With r2SCAN ΔSCF on r2SCAN+rVV10 geometries, we obtain for a surface Hf atom (bonded to 6 O, and to N of the adsorbate; 1.4 Å below the adsorbate-free surface's top heavy atom) beside intact adsorbed Hf(NMe2)4 on am-HfO2 with a surface OH concentration of 6.7 per nm² (adsorption density 0.84 nm⁻²) (remark: its lab check passed, but had no case like this; one small patch, and a learned potential made the glass; at best metastable, as a reacted form is lower; a bond of the surface opens; less sure for a transition metal in a compound) a core-level Hf 4f7/2 binding-energy shift (relative to the substrate's own line) of 0.56 eV, an initial-state part of the Hf 4f7/2 shift (relative to the substrate's own line) of 0.43 eV and a final-state (screening) part of the Hf 4f7/2 shift (relative to the substrate's own line) of 0.13 eV.